First-principles data

formula & symmetry & theory & remark & result \\
\hline
ZnTiF6 & Fm-3m & SevenNet-0 (machine-learned potential) & - & volume 15.2 Å³/atom \\
Br2 Cl2 O1 Rb1 V1 & C2 & DFT (r2SCAN) & doubtful & mean electron mass 3.10 m_e \\
Cu1 Ir1 Mg2 N2 & Pmmm & MACE-MPA-0 (machine-learned potential) & without LO-TO splitting & top optical phonon 851 cm-1 \\
Al5 As1 P2 Sb2 & P1 & DFT (PBEsol) & doubtful & mean electron mass 0.32 m_e \\